DFT results

Compound; Space group; System; Theory; Result
BiOS; I4/mmm; -; HSE06; theoretical VBM–CBM gap 1.09 eV
Ti3P-type Nb3Si; P42/n; interstitial H; r2SCAN; "binding energy (BE) of one additional H atom 0.49 eV; volume change on inserting one H atom 2.4 Å3; H-induced change in net cell magnetic moment (one atom added) 0.00 Bohr magnetons"
chalcopyrite copper gallium ditelluride; I4̄2d; V_{Cu}[0], Cu-rich limit; r2SCAN+rVV10; formation energy E_f 0.12 eV
NbTa; Cmmm; -; r2SCAN; ΔE_f 0.00 eV per atom